DFT results

With r²SCAN shifted to the HSE06 gap, we obtain for NaC2O3N2H3 in P21/m a refractive index at long wavelengths of 1.85, an electronic permittivity of 3.44, a refractive index at 589 nm of 2.00, a birefringence at long wavelengths of 0.879, a birefringence at 589 nm of 1.180 and an onset of direct absorption at 1 per μm of 3.15 eV.

With r²SCAN+rVV10 shifted to the HSE06 gap, we obtain for SiS in Cmc21 a refractive index at long wavelengths of 2.64, an electronic permittivity of 6.96, a refractive index at 589 nm of 2.41, a birefringence at long wavelengths of 0.478, a birefringence at 589 nm of 0.641 and an onset of direct absorption at 1 per μm of 0.98 eV.